Calculated properties

[r²SCAN + SOC] schafarzikite-type zinc antimonite: valence-band spin splitting Δ_v = 0.00 meV, spin-splitting coefficient α_VB = 0.00 eV Å, conduction band spin-splitting energy = 0.00 meV, k-linear conduction-band spin-splitting coefficient = 0.00 eV Å
[r²SCAN + SOC] Na2LiVO4 (space group Pmn21): valence-band spin splitting Δ_v = 0.00 meV, conduction band spin-splitting energy = 0.00 meV
[r²SCAN + SOC] Tl₂H₂Se (space group C2/m): valence-band spin splitting Δ_v = 0.00 meV, spin-splitting coefficient α_VB = 0.00 eV Å, conduction band spin-splitting energy = 0.00 meV, k-linear conduction-band spin-splitting coefficient = 0.00 eV Å
[r²SCAN + SOC] CoTaTe₂ (space group P3m1): valence-band spin splitting Δ_v = 100 meV, conduction band spin-splitting energy = 150 meV
[r²SCAN + SOC] C₁₅H₁₅NO₄ (space group P1̄): valence-band spin splitting Δ_v = 0.00 meV, spin-splitting coefficient α_VB = 0.00 eV Å, conduction band spin-splitting energy = 0.00 meV, k-linear conduction-band spin-splitting coefficient = 0.00 eV Å
[r²SCAN + SOC] LiAuI₆ (space group P1̄): valence-band spin splitting Δ_v = 0.00 meV, spin-splitting coefficient α_VB = 0.00 eV Å, conduction band spin-splitting energy = 0.00 meV, k-linear conduction-band spin-splitting coefficient = 0.00 eV Å
[r²SCAN + SOC] strontium nitride fluoride (space group R3m): valence-band spin splitting Δ_v = 0.00 meV, conduction band spin-splitting energy = 0.00 meV
[r²SCAN + SOC] C₁₁H₁₁ClN₂O₃ (space group P1̄): valence-band spin splitting Δ_v = 0.00 meV, spin-splitting coefficient α_VB = 0.00 eV Å, conduction band spin-splitting energy = 0.00 meV, k-linear conduction-band spin-splitting coefficient = 0.00 eV Å
[r²SCAN + SOC] thallium arsenic selenide (space group R3m): valence-band spin splitting Δ_v = 38 meV, spin-splitting coefficient α_VB = 0.47 eV Å, conduction band spin-splitting energy = 7 meV, k-linear conduction-band spin-splitting coefficient = 0.27 eV Å
[r²SCAN + SOC] Ba₆As₃Br₂Cl (space group P3̄m1): valence-band spin splitting Δ_v = 0.00 meV, spin-splitting coefficient α_VB = 0.00 eV Å, conduction band spin-splitting energy = 0.00 meV, k-linear conduction-band spin-splitting coefficient = 0.00 eV Å
[r²SCAN + SOC] Lu2Ti2O5Se2 (space group I4/mmm): valence-band spin splitting Δ_v = 0.00 meV, spin-splitting coefficient α_VB = 0.00 eV Å, conduction band spin-splitting energy = 0.00 meV, k-linear conduction-band spin-splitting coefficient = 0.00 eV Å
[r²SCAN + SOC] barium hydride (space group Pnma): valence-band spin splitting Δ_v = 0.00 meV, spin-splitting coefficient α_VB = 0.00 eV Å, conduction band spin-splitting energy = 0.00 meV, k-linear conduction-band spin-splitting coefficient = 0.00 eV Å